Calculated properties

Within r2SCAN+rVV10, bis(acetylacetonato)dicarbonylruthenium adsorbed on a full inhibitor layer of acetylacetone (enol) (bound by Hacac → C5H7O2* + ½ H2; 2.5 per nm²) on bare Ru(0001) slab (1.57 nm² supercell) (remark: the adsorbed precursor has a lower state, perhaps behind a barrier; the inhibitors move aside, over an unknown barrier) is found to have a shortest distance from the molecule's C to the surface's Ru of 1.95 Å, a z(Ru, precursor) − z(top heavy atom, undisturbed layer) of -3.2 Å and a Bader net charge of the adsorbate of -1.42 e.